* SrCaSn2O6 (Fm-3m): GGA-PBEsol (remark: doubtful) reciprocal of the direction-averaged inverse hole effective mass 0.983 m_0